First-principles data

[MACE-MPA-0 (machine-learned potential)] NiPd2Fe (P4/mmm): volume = 13.7 Å³ per atom
[MACE-MPA-0 (machine-learned potential)] eta-AuSn₄ (Ccce), +4.5% shear strain between [010] and [001]: energy relative to the unstrained cell = -0.419 meV/atom, shear stress = -0.038 GPa